First-principles data

Ca2Pt3Sn in R-3m, Fe substituting for Pt, 1 in 12 / PBEsol / substitution energy: 1.72 eV
rutile HfO2 in P42/mnm, (001) surface, 4.8 Å film / LAK / valence band maximum below the vacuum level: 5.09 eV
A15 Nb3Pt in Pm-3n / MS-PBEl / N(E) within ~0.4 eV of E_F: 1.083 states/eV per atom
Ge3Ir2Ti3 in #189, aluminum dopant on a germanium site (Al_Ge), site fraction 1/9 / LDA (remark: doubtful: it includes the strain energy of another functional's geometry) / substitution energy: -0.13 eV
NbS3Se5W3 in #8, neutral selenium vacancy (V_Se) (site 5 of 5), pure-element reservoirs, 24-atom supercell / vdW-DF-cx (remark: doubtful: it includes the strain energy of another functional's geometry) / defect formation enthalpy ΔH_f: 2.76 eV
Cu4MgP2 in #136, (0 0 1) facet, 3.7 Å thick layer / HSEsol (remark: doubtful: it includes the strain energy of another functional's geometry) / specific surface energy: 0.89 J/m2
SrCuGaN in P4/nmm, neutral Sr vacancy, 32-atom cell / HSE06 / N(E) within ~0.4 eV of E_F: 0.170 states/eV per atom
N5Nb2Zr3 in #12, (1 0 0) facet, 13.8 Å thick layer / r2SCAN+SOC / N(E) within ~0.2 eV of E_F: 0.401 states/eV per atom
Mn3N, film with its surfaces parallel to the (11-20) planes, ≈8 Å thick, Mn → Re substitution at the outermost Mn sites / HISS (remark: doubtful: this k-mesh is coarse for a metal) / workfunction: 4.74 eV
In3Sc12Sn in #123, gallium dopant on an indium site (Ga_In) (site 1 of 2), site fraction 1/6 / HSE06 (remark: doubtful: the average over energy may be far from the value at the Fermi level itself, and can even change the other way) / N(E) within ~0.4 eV of E_F: 1.251 states/eV per atom
Y2InN in Cmcm / PBEsol / ΔE_f: -1.17 eV/atom
Lu2Pt in #62, (0 0 1) facet, 12.7 Å thick layer / vdW-DF-C09 (remark: doubtful: it includes the strain energy of another functional's geometry) / specific surface energy: 1.53 J/m2
As7Ga4In4Sb in #6, neutral gallium vacancy (V_Ga) (site 1 of 4), pure-element reservoirs, 32-atom supercell / r²SCAN (remark: doubtful) / defect formation enthalpy ΔH_f: 2.67 eV
AsGa2In2Sb3 in #6, zinc dopant on an indium site (Zn_In) (site 2 of 2), site fraction 1/8 / PBEsol / theoretical energy separation between the highest filled and lowest empty states: 0.000 eV
VMnAl2 in F-43m, (110) surface, 8.3 Å film / r²SCAN (remark: doubtful) / largest on-site spin moment: 3.383 μB
AuNbRh in #107 / r²SCAN / unit-cell edge length a: 3.373 Å / lattice parameter c: 8.644 Å
AgB2CuF10 in #75 / PBEsol+SOC / N(E) within ~0.4 eV of E_F: 0.330 states/eV per atom / largest on-site spin moment: 0.706 μB / magnitude of the largest atomic orbital magnetic moment: 0.104 μB
Cu2LaP2 in #139 / PBEsol / elastic stiffness constant C33: 128.9 GPa / elastic stiffness constant C44: 45.31 GPa / VRH Poisson's ratio: 0.302 / longitudinal sound velocity v_l (polycrystalline): 5.154 km s⁻¹ / polycrystalline shear wave velocity: 2.743 km s⁻¹ / θ_D from the mean sound velocity: 359.5 K
Mg9Si5 in #176 / r2SCAN+D3(BJ) (remark: doubtful: the average over energy may be far from the value at the Fermi level itself, and can even change the other way) / N(E) within ~0.4 eV of E_F: 0.066 states/eV per atom
InIr2Zr in #139 / PET-MAD-S 1.6 (machine-learned potential) (remark: without LO-TO splitting) / maximum zone-center phonon frequency (no LO-TO splitting): 216 cm-1
Li2O3Pb in #15, (0 1 0) facet, 9.3 Å thick layer / HSE06 / theoretical smallest valence-to-conduction band gap at the same k-point: 2.871 eV
ordered CsCl0.75Br0.25 in #139, (1 0 0) facet, 10.5 Å thick layer / r²SCAN / valence band maximum below the vacuum level: 5.83 eV
MnPt3Sb8 in #148, neutral antimony vacancy (V_Sb) (next to 3 Pt and 1 Sb), pure-element reservoirs, 24-atom supercell / PBEsol (remark: not the ground state) / defect formation enthalpy ΔH_f: 2.84 eV
In5SnY2 in #55, neutral interstitial oxygen (O_i), periodic cell with 32 atoms / r2SCAN+D3(BJ)-ATM / N(E) within ~0.4 eV of E_F: 0.403 states/eV per atom